At the PBE0-D3(BJ)/SMD//B3LYP-D4 with no outer waters level, the aqueous conversion of [Hg(C3H2O4)2(H2O)]²⁻ (distorted seesaw, singlet, ligand bound by 3 carboxyl O) to [Hg(C3H2O4)2]²⁻ (tetrahedral, singlet, ligand bound by 4 carboxyl O) (balanced by liquid water; ligand, in any protonation state: malonate) (remark: not checked against measurements) shows a standard Gibbs energy change at 25 °C of 2.7 kJ/mol. At the harmonic transition-state theory on r2SCAN+rVV10//rev-vdW-DF2 level, CH3CHCH3* → CH3CHCH2* + H* on the Si/Ti-terminated C54-TiSi2(131) surface (lattice parameters a < b < c) (remark: the same calculation in rev-vdW-DF2 missed its lab check on barriers) shows a log₁₀ of the forward rate constant kf (s⁻¹) at 200 °C of 6.3, a log₁₀ of the forward rate constant kf (s⁻¹) at 300 °C of 7.6, a log₁₀ of the forward rate constant kf (s⁻¹) at 400 °C of 8.5 and a log10 of the backward rate constant in site⁻¹ s⁻¹ at 300 °C and unit coverages of 8.5. At the DD-RSH-CAM level, the point defect Sr_Zr in ZrSiO4 (I41/amd, tetragonal) (remark: a further charge may be stable) shows a highest thermodynamically stable charge state of 0.00 e and a minimum stable charge state of -2 e. At the DFT (PBEsol) level, the step along [1-12] on the (110) surface of Rh (Fm-3m) (unreconstructed, one layer high, from the vicinal (5 3 -1) surface with terraces 4.4 Å wide) (remark: the same calculation in r2SCAN+rVV10 missed its lab check) shows a step formation energy E_step per unit cell along the step of 324 meV and a step line energy of 70.0 meV/Å. According to ωB97X-D3(BJ), the vapor-phase ligand metathesis of WO(CH3)3Cl with Al(CH3)3 giving WO(CH3)4 and Al(CH3)2Cl has a W-C distance (new bond, first product) of 2.15 Å, a BO_Mayer(W–C) of the new bond in product 1 of 1.01, a W Hirshfeld charge (first product) of 0.75 e, a length of the new aluminum–chlorine bond in the second reaction product of 2.11 Å, a MBO of the newly formed Al–Cl bond in product 2 of 1.14 and a partial atomic charge of aluminum in the second product (Hirshfeld method) of 0.58 e. At the hybrid DFT (HSE06) level, a Si dangling bond (backed by two C and one N) with added S near the interface of nitrided SiO2 on 4H-SiC(11-20) (0.7 Å into the 4H-SiC from interface 2) (remark: one site in one model; shallow levels aren't counted; a lower structure may be missing) shows a trap charge state in equilibrium with EF at Ev of 4H-SiC of 0.00 e and a stable defect charge in the n-type limit (EF = E_CBM) of 4H-SiC of -1 e. According to rev-vdW-DF2, substitutional Hf at the Si site 1.9 Å below the Co/Si-terminated CoSi2(110) surface (remark: this method missed its lab check on pure metals) has a ΔE_sub (Hf from Hf(s), Si to Si(s)) of 0.15 eV and a ΔE_seg (this site minus the equivalent site at 3.8 Å depth) of -0.14 eV. At the DD-PBE0 on HSE06 geometries level, the O_i–Mg_Si complex in 4H-SiC (4H polytype, charge +1, spin 1/2, on the quasi-cubic site of Si, about C1 symmetry, nucleus: Si with 4 C at 1.86 to 1.88 Å, 1.86 Å from the atom with the most spin, the higher in isotropic coupling's size of 2 such) shows an integrated spin magnetization in the atom's Voronoi volume of 0.003 electrons. According to DFT (r2SCAN), Ni migration by the interstitial mechanism in BN (F-43m) (path: the lowest for long-range travel, charge 0) (remark: it may have changed its form; not checked against measurements) has a minimum hopping barrier among orientations at ε = -1% under uniaxial stress σ ∥ [110] of 1.332 eV and a minimum hopping barrier among orientations at ε = +1% under uniaxial stress σ ∥ [110] of 1.343 eV. At the r2SCAN on HSE06 geometries level, the Zn_Ga–Hf_Ga complex in monoclinic Ga2O3 (charge +1, spin 1/2, on the Ga site with 4 O at a mean 1.84 Å and the Ga site with 6 O at a mean 2.00 Å, about C1 symmetry, nucleus: Ga with 4 O at 1.82 to 1.87 Å, 3.19 Å from the atom with the most spin) (remark: the isotropic part lacks core polarization; in a test radical the isotropic part was over 25% off the all-electron value) shows an A_iso(⁶⁹Ga) of -34.3 MHz and a b(⁶⁹Ga) (axial hf term, A∥ = a + 2b) of 0.78 MHz. At the RPBE//rev-vdW-DF2 level, AlH3(N(CH3)3) adsorbed on Al-terminated D023-ZrAl3(110) (remark: the same calculation in rev-vdW-DF2 missed its lab check on binding energies; some starts fell apart, so it may be short-lived) shows an adsorption Gibbs free energy ΔG_ads(T, p) at T = 200 °C and p = 10 Pa, harmonic approximation of 0.42 eV, an adsorption Gibbs free energy ΔG_ads(T, p) at T = 300 °C and p = 10 Pa, harmonic approximation of 0.69 eV and an adsorption Gibbs free energy ΔG_ads(T, p) at T = 400 °C and p = 10 Pa, harmonic approximation of 0.96 eV. According to ωB97M-V/SMD//B3LYP-D4, aqueous Si-Si bond cleavage of SiH-Si by OH⁻ plus N(CH3)4⁺, ten-atom silicon cage capped with H, corner site, as on the (111) face (cluster model) (with 3 extra water molecules treated explicitly, 1 mol L⁻¹ preassembled etchant, via an associative pathway) (remark: this method missed its lab check; no saddle was found, so a constrained structure stands in for it) has a Gibbs free energy ΔG at 25 °C of the second transition state, in which the Si–Si bond breaks, referenced to infinitely separated reactants of 31.5 kJ/mol. At the DFT (r2SCAN) level, the substitutional Mn-P pair (both on Cu sites) in Cu (Fm-3m, cubic) (separated by 3.59 Å, their lattice sites by 3.57 Å, 4 host atoms adjacent to both, 108-site supercell) shows a Mn magnetic moment of 3.94 μB and a P magnetic moment of 0.01 μB. According to LAK on r2SCAN geometries, an O atom (bonded to 2 Ga and 1 Zn; 2.38 Å from the defect) at an O vacancy holding one H (charge -1; as H on metal; the missing O was bonded to 2 Ga and 2 Zn; nearest metals Zn at 1.6 Å, Ga at 1.8 Å, Ga at 2.1 Å, Zn at 2.2 Å and Ga at 3.2 Å) in amorphous ternary oxide containing gallium and zinc in a mole ratio of 5 to 1 (remark: such values missed their lab check; a learned potential made the glass; metals trap two of the electrons) has a C_Q(¹⁷O) of 5.37 MHz. At the RPBE level, a single Cl adatom on bare RuO2(110) (remark: not checked against measurements; the slab's magnetism may be an artefact) shows an adsorption energy relative to the free atom (negative = bound) of -2.464 eV. According to r2SCAN on r2SCAN+rVV10 geometries, an O atom (bonded to C and Hf, and to Ru of the surface; one of 2 alike) of intact adsorbed Hf(OtBu)4 on Ru(0001) with one hcp-bound O atom per four top-layer Ru atoms (2×2 periodicity) (surface coverage 0.57 nm⁻²) (remark: a bond of the surface opens) has a net Bader charge of the oxygen atom in the ground state of -1.16 e, an atoms-in-molecules (AIM) charge on O with the core vacancy present and its charge counted of -0.72 e, a core-hole-induced increase in the adsorbate's Bader electron count (overestimates CT) of 0.45 and a range (max − min) of O 1s shifts over like atoms in the initial-state approximation of 0.16 eV. According to DFT (r2SCAN), W migration by the vacancy mechanism in RuAl (Pm-3m) (starting from W on Ru's site and a vacancy of Ru, whose lowest pair has W moved to Al's site) has a Bader charge on W in the most stable configuration of 0.51 e, a magnetic moment of W in the lowest-energy state of 0 μB, a ΔV_rel (ground state) of 3.4 Å^3, a shortest W-Ru distance in the lowest-energy state of 2.49 Å and a shortest W-Al distance in the lowest-energy state of 2.73 Å. At the DFT (r2SCAN) level, GaAs (F-43m) with Zr on 6.25% of the Ga sites (1.4×10²¹ cm⁻³) (periodic array of neutral dopants, at the undoped r2SCAN lattice, no spin-orbit coupling) (remark: not checked against measurements) shows a conduction band energy at the L point with respect to the CBM in the pristine host of 0.411 eV and a shift of the L-point conduction band valley relative to EC after doping of -0.090 eV. At the r2SCAN+rVV10//rev-vdW-DF2 level, (CH3)3CNH2 adsorbed on NH-precovered Ir(111) with 7.8 NH per nm² (supercell area of 1.03 nm²) (remark: the same calculation in rev-vdW-DF2 missed its lab check on clean surfaces; the layer has a lower arrangement that the search missed) shows an energy of adsorption (negative = exothermic) of -0.72 eV. According to ωB97X-D3(BJ), the vapor-phase oxidative addition of H2S at the metal center of Ru(dmbd)(CO)2 leading to RuH(dmbd)(SH)(CO)2 (dmbd: 2,3-dimethylbutadiene) (remark: a species has a lower, rearranged form; the path may end in a higher isomer of the product) has a Hirshfeld (stockholder) charge of ruthenium in the product of 0.30 e. At the collision-limit rate theory on r2SCAN-D4//ωB97X-D3(BJ) level, the vapor-phase ligand metathesis of YCl3 with AlI3 giving YCl2I and AlClI2 (remark: not checked against measurements; no saddle was found, and the real rate may be far lower; the pair may be trapped as a complex) shows a log10 of an upper limit on the rate constant (cm³ molecule⁻¹ s⁻¹) at 100 °C in the high-pressure limit of -9.7, a log10 of an upper limit on the rate constant (cm³ molecule⁻¹ s⁻¹) at 200 °C in the high-pressure limit of -9.7, a log10 of an upper limit on the rate constant (cm³ molecule⁻¹ s⁻¹) at 300 °C in the high-pressure limit of -9.7 and a log10 of an upper limit on the rate constant (cm³ molecule⁻¹ s⁻¹) at 400 °C in the high-pressure limit of -9.6. According to LAK on r2SCAN geometries, an O atom (bonded to 4 In; to 3 In without the defect; 3.58 Å from the defect) at an O vacancy (charge +2; the missing O was bonded to 2 In, 1 Ga and 1 Zn; nearest metals Ga at 2.0 Å, In at 2.1 Å, Zn at 2.2 Å, In at 2.2 Å and In at 3.4 Å) in a-InGaZnO (In:Ga:Zn = 3:2:1) (remark: such values missed their lab check; a learned potential made the glass) has a C_Q(¹⁷O) of 1.97 MHz. According to PBEsol ΔSCF on r2SCAN geometries, the N_O–Ca_Hf complex in m-HfO2 (charge +3, on the O site with 3 Hf at 2.04 to 2.14 Å, atom: O with 1 N at 1.40 Å, 2 Hf at 2.21 to 2.44 Å and 1 Ca at 2.43 Å, 1.4 Å from the defect) (remark: such values missed their lab check) has a ΔEB(O 1s) relative to the same site in the perfect lattice of 3.17 eV and an O 1s BE shift referenced to the mean over O sites in the pristine host of 2.94 eV. According to RPBE, an adatom of silicon on the (11-20)-oriented surface of Fe2P-type Pd2Si terminated by palladium atoms (most stable termination, unreconstructed) (remark: not checked against measurements; this ideal face wouldn't be stable in equilibrium; the crystal distorts easily, so it may depend on the cell) has an effective formation energy at 300 °C relative to the stoichiometric bulk crystal of 0.22 eV. According to hybrid DFT (HSE06), the V_C–Al_C complex in cubic diamond (C) (charge -1, spin 1, about D3d symmetry, nucleus: Al with 6 C at 2.02 Å, part of the defect, 2.02 Å from the atom with the most spin) has a ²⁷Al nuclear quadrupole coupling constant (NQCC) of 0.34 MHz, an integrated spin magnetization in the atom's Voronoi volume of 0.039 electrons, an integrated s spin density inside the atomic PAW sphere of -0.018 electrons, a PAW-sphere p spin population of the atom of -0.034 electrons and a d-orbital spin population in the atom's PAW sphere of 0.091 electrons. At the r2SCAN molecular dynamics level, one impact of a neutral 25 eV Ar atom on SiO2(101) (α-cristobalite), 4.9 nm⁻² single silanols + 4.9 nm⁻² added HCl (incident along the surface normal, on a trajectory passing 1.69 Å from the H atom 0.7 Å above the top and 1.79 Å from the O atom at the top, substrate at 0 K, depth measured down from the topmost host atom, negative above it) (remark: one trajectory, not a mean) shows a total kinetic energy of the slab atoms after 36.9 fs of 0.33 eV, a total kinetic energy of the slab atoms after 43.1 fs of 0.98 eV, a total kinetic energy of the slab atoms after 66.5 fs of 7.39 eV, a total kinetic energy of the slab atoms after 147.5 fs of 8.71 eV, a total kinetic energy of the slab atoms after 210.5 fs of 6.46 eV and a total kinetic energy of the slab atoms after 277.7 fs of 6.30 eV. At the DFT (r2SCAN) level, an In atom (bonded to 6 O; 2.60 Å from the defect) at interstitial H (charge +1; as a hydroxyl; nearest metals In at 2.5 Å, In at 2.6 Å, In at 2.6 Å, In at 2.7 Å and In at 3.2 Å) in a-InGaZnO (In:Ga:Zn = 10:1:1) (remark: not checked against measurements; a learned potential made the glass; without the cell's charged background, about 0.2 eV higher per unit of positive charge; with the core hole its sign may differ) shows an initial-state In 1s core-level binding energy shift relative to the In average in the defect-free film of 0.07 eV and a change in the atom's initial-state In 1s binding energy on introducing the defect of 0.02 eV. At the rev-vdW-DF2//r2SCAN+rVV10 level, the reaction HfCl* + F* + SiCl4(g) → HfCl2* + SiFCl3(g) at a top Hf atom (originally bonded to 6 F) on HfF4(-111) (1.78 nm² cell) (remark: not checked against measurements) shows a ligand uptake energy (negative = exothermic) of -0.25 eV. According to hybrid DFT (HSE06), missing O atom near the interface of a HfO2 film on Ge(001) (1.2 Å into the amorphous HfO2 from interface 1, the upper (001) face of Ge against HfO2, at a site bonded to 1 Ge + 1 Hf) (remark: one site in one model; a metastable level; not converged with the cell's size; this method missed its lab check; includes rebonding) has a mass-weighted distortion ΔQ (+1/0) of 25.1 amu^½ Å. At the rev-vdW-DF2//r2SCAN+rVV10 level, the reaction Mg(dmae)* + F* + Hdmae(g) → Mg(dmae)2* + HF(g) (dmae = 2-dimethylaminoethoxide) at a top Mg atom (originally bonded to 5 F) on MgF2(110) (1.58 nm² cell) (remark: not checked against measurements; a state may be metastable) shows a ligand uptake energy (negative = exothermic) of 0.32 eV. According to DFT (r2SCAN), an interstitial Ir in organosilicate glass (SiCOH), CH3/Si = 1/3 (charge +1, Fermi level at the gap centre, ⟨lowest-energy site⟩ averaged over the simulation cells) (remark: not checked against measurements; the glass is a bond-switching model) has a solution energy relative to bulk Ir of 4.56 eV and a solution energy relative to an isolated Ir atom of -2.55 eV. According to LAK on r2SCAN geometries, an In atom (bonded to 5 O; 2.35 Å from the defect) at an O vacancy (charge +2; the missing O was bonded to 3 In; nearest metals In at 2.3 Å, In at 2.5 Å, In at 2.8 Å, In at 3.2 Å and In at 3.2 Å) in amorphous ternary oxide containing indium and zinc in a mole ratio of 5 to 1 (remark: such values missed their lab check, which had only other elements; a learned potential made the glass) has a ¹¹⁵In NMR quadrupolar coupling parameter C_Q of -229 MHz.